1. Ca8Sn15GeO40 (space group No. 8): HSE06 calculated E_g^SOC 3.27 eV, volumetric mass density 5.20 g/cm3, decomposition energy (negative if stable) 98 meV/atom
2. CaLa8Ir4 (space group I4/m), (130) surface: r2SCAN (remark: perhaps lowered by a distortion) surface energy 0.6 J/m2
3. TlPrTe4 (space group No. 125): r²SCANh (remark: 4f moments left out) net magnetic moment μ 0.0 μB per atom
4. Zr4Co2In5 (space group No. 10): PBEsol average volume per atom 20 A^3/atom
5. Hf5ZrN6 (space group No. 194): r2SCAN enthalpy of formation -1.9 eV/atom
6. Ni3ZnN (100) surface (space group No. 221), NSP calculation: r2SCAN surface energy 1.6 J/m2
7. TiNbRu2 (221) surface (space group No. 225): r²SCAN+rVV10 surface energy 2.8 J/m2
8. Mg2PbSnP4 (space group No. 82): HSE06 with spin-orbit coupling calculated energy band gap 1.5 eV